Computed values

ZnS (space group P3m1), Se substituting for S, 1 in 18 by PBE0@PBE -> calculated widest gap near the Fermi level 3.867 eV, calculated gap between filled and empty levels 3.867 eV; vs experimental value: undoped ZnS (sphalerite, F-43m): band gap = 3.6 eV
trigonal CaZnO₂ (space group P3m1, no. 156), copper on the calcium site (site 1 of 3), 1-in-12 replacement by vdW-DF-C09 -> calculated widest gap near the Fermi level 0.996 eV, calculated gap between filled and empty levels 0.000 eV
triclinic GaAl₅P₄Sb₂ (space group P1, no. 1), germanium on the antimony site (next to 4 Al), 1-in-4 replacement by DFT-r2SCAN -> calculated widest gap near the Fermi level 0.364 eV, calculated gap between filled and empty levels 0.000 eV
orthorhombic CsAuSe (space group Cmcm, no. 63) by WC -> calculated widest gap near the Fermi level 1.568 eV, calculated gap between filled and empty levels 1.568 eV